First-principles data

## Ir$_{2}$MgTa [I4/mmm]
GGA-PBEsol results
formation energy: -0.56 eV/atom

## CuNiZn [Imma]
PET-OMat-S (machine-learned potential) results
volume: 12.8 Å³/atom

## AlTi$_{5}$ [Cmmm]
LDA results
density of states within about 0.4 eV of the Fermi level: 1.315 states/eV per atom

## InTi$_{2}$ [Cmcm]
PET-OMat-S (machine-learned potential) results
formation energy: -0.14 eV/atom

## LiRhPdZn [F-43m]
r²SCAN results
formation energy: -0.39 eV/atom

## As$_{3}$Ga$_{4}$InP$_{2}$ [R3m], (0001) plane strained biaxially by +2.4%, remaining dimensions unchanged
HSE results
lowest optical phonon at the zone centre (negative if imaginary): 45.09 cm⁻¹

## Co$_{3}$GaSc$_{2}$ [R$\bar{3}$m]
rVV10 results
density of states within about 0.2 eV of the Fermi level: 1.266 states/eV per atom

## C$_{3}$In$_{2}$N$_{6}$ [C2/m]
GGA-PBEsol results
electron effective mass: 0.58 m_e

## AgMoRu$_{5}$W [Amm2]
AM05 results
computed band gap: 0.00 eV

## ZnScGaSe2STe [P1]
r²SCAN results
electron effective mass: 0.79 m_e

## InMg$_{2}$Y$_{3}$ [P4/mmm], in the Y$_{3}$Ag$_{2}$In lattice
GGA-PBEsol results
resistivity from phonons at 300 K (in the basal plane): 78.17 μΩ cm
resistivity from phonons at 300 K (along c): 67.94 μΩ cm
electron-phonon coupling constant λ: 0.585
electrons' mean free path at 300 K: 2.666 nm

## Pb$_{2}$Se$_{3}$Zn [P$\bar{3}$m1]
r²SCAN results
density: 7.749 g/cm³
mean distance to the nearest neighbour: 2.897 Å
lattice constant a: 4.138 Å
lattice constant c: 10.35 Å
mean distance from the Zn site to its 6 nearest neighbours: 2.756 Å

## CaMgSe$_{2}$ [R3m]
vdW-DF-C09 results
remark: without LO-TO splitting
highest zone-center phonon: 311 cm-1

## HfTiZnGa [I-4m2]
LDA results
density of states within about 0.2 eV of the Fermi level: 0.762 states/eV per atom
mean Fermi velocity: 3.533 10⁵ m/s

## NiPtScSn [F$\bar{4}$3m]
PET-OMat-S (machine-learned potential) results
remark: without LO-TO splitting
highest zone-center phonon: 215 cm-1

## BeZnCd2S4 [P-42m]
r2SCAN+D4 results
formation energy: -0.96 eV/atom